Crystal & Space group & Method & Result \\
\hline
Fr2MgTe2 & Ibam & r2SCAN+rVV10 & field gradient Vzz (Fr) -7.87 ×10²¹ V/m²; field gradient's asymmetry (Fr) 0.56; field gradient Vzz (Mg) -0.45 ×10²¹ V/m²; field gradient's asymmetry (Mg) 0.36; quadrupole coupling size (Mg) 2.15 MHz; highest NQR line (Mg) 0.628 MHz \\
Cu2MnO4 & I41/amd & r2SCAN+U & gap slope with pressure -22.3 meV/GPa; theoretical gap slope with log volume 1.38 eV; theoretical least direct gap slope with log volume 1.49 eV; log moment slope with log volume 0.20; hydrostatic bulk modulus 62.1 GPa \\
Ni3VS4 & P-43m & HSE06 hybrid DFT & sizes of the largest moments within atomic spheres (Ni) 0.94 μB; sizes of the largest moments within atomic spheres (V) 0.13 μB \\
Ca2HfPt7P3 & I-4m2 & r2SCAN meta-GGA & states at Fermi level with spin-orbit coupling 0.34 per eV per atom; cohesive energy with spin-orbit coupling 5.43 eV/atom \\